{"compound": "Ti in place of Ni at the interface of NiSi(001) on Si(001)", "system": "1.12×10¹⁴ per cm²", "method": "r²SCAN", "remark": "the contact is strongly strained; an idealized interface; this method failed its lab check", "interface segregation energy with respect to a bulk-like site in NiSi [eV]": -1.86}
{"compound": "ScB12 deposited on CdTe(001)", "method": "r²SCAN", "energy per unit interface area [J/m²]": 1.88}